First-principles data

compound & space group & system & method & remark & result \\
\hline
Mg8Sc15SbO32 & R-3m & - & r²SCAN0 & - & calculated band gap 4.13 eV \\
Sr8Ga7 & P2_13, cubic & (100)-oriented surface & DFT (r2SCAN) & - & adsorption energy of whole N2 in r2SCAN -1.38 eV \\
YAsTe & Pnma, orthorhombic & spin-unpolarized & DFT (r2SCAN) & - & density 6.34 g/cm³; cohesive energy 4.45 eV/atom \\
Mn3Al9Ge & P63/mmc & - & DFT (r2SCAN) & the magnetic order is undecided & magnetic moment 0.00 μB per atom \\
strontium molybdenum trioxide (SrMoO3) & Imma, orthorhombic & - & DFT (r2SCAN) & - & largest atomic moment 0.80 μB; magnetisation 0.00 T; size of the spin polarisation at Fermi level 0.00 %; lead of parallel spins over the best other order -108 meV per magnetic atom \\
Lu4Zr3O12 & P-1, triclinic & - & DD-r²SCANH with spin-orbit coupling & - & calculated band gap 6.78 eV \\
Sc3Se2S2 & C2/m & - & DFT-PBEsol & - & magnetic moment 0.00 μB per atom \\
Nb5N6 & P6_3/mcm, hexagonal & (11-22)-oriented surface & DFT (r2SCAN) & - & surface energy 2.15 J/m² \\